Calculated properties

L12 FePt3 in Pm-3m, Mg substituting for Fe, 1 in 8 by r²SCAN (remark: not the ground state) → electronic density of states near the Fermi level (within about 0.4 eV) 0.724 states/eV per atom, degree of spin polarisation around E_F -21.11 %, cell spin magnetic moment 33.16 μ_B, largest single-site spin moment (m_max) 3.583 μ_B
SrSiAs2 in I-42d by GGA-PBEsol → reciprocal of the direction-averaged inverse hole effective mass 0.231 m₀, G_Hill 20.20 GPa, Young's modulus E in the Hill approximation 53.29 GPa, second-order elastic constant C11 114.7 GPa, second-order elastic constant C12 47.96 GPa
Cd2TeSe in P-4m2 by GGA-PBEsol → theoretical band-gap energy 0.4 eV
IrSi(100) in P21/c, 12.6 Å film by GGA-PBEsol → electronic density of states near the Fermi level (within about 0.2 eV) 0.422 states/eV per atom
Ag2CdSnS2Se2 in Fmm2 by r²SCAN → cell parameter a 8.202 Å, lattice parameter b 8.416 Å, unit-cell parameter c 12.16 Å
Hf4Zr8AgAu3 in I4/mmm by GGA-PBEsol → enthalpy of formation -0.3 eV/atom
Co2TeO3Cl2 in P21/m, sheet, 1 layer by r2SCAN+rVV10 → theoretical band-gap energy 0.9 eV
FePt5Zn4(101) in P4/mmm, 11.1 Å film by BEEF-vdW → WF 4.6 eV
NbWSi3C5 in P3m1, carbon-site boron (site 4 of 5), 1 in 20 by rMS-RPBEl → electronic density of states near the Fermi level (within about 0.4 eV) 0.285 states/eV per atom
Na3CrCl6 in P-31c by LDA → largest single-site spin moment (m_max) 3.136 μ_B
BaSr4Zn in P4/mmm, zinc-site indium, 1 in 4 by GGA-PBEsol (remark: doubtful) → ΔE_sub -0.7 eV
Ca2Cu2Ga in Immm, (100) surface, 4.2 Å film by r²SCAN → electronic density of states near the Fermi level (within about 0.2 eV) 0.604 states/eV per atom
Mn2FeNi in Cm by GGA-PBEsol → volume per atom 10 Å^3/atom
Ag2TeI6 in R-3 by PBEsol+D3 → reciprocal of the direction-averaged inverse hole effective mass 0.922 m₀, G_Hill 11.07 GPa, Young's modulus E in the Hill approximation 29.00 GPa, second-order elastic constant C11 45.93 GPa, second-order elastic constant C12 18.05 GPa, second-order elastic constant C13 17.69 GPa
KTlCl4 in I41/a by TPSS (remark: doubtful: it includes the strain energy of another functional's geometry) → enthalpy of formation -1.2 eV/atom
AuCu2InSn4 in P-3m1 by GGA-PBEsol → bulk modulus B 75 GPa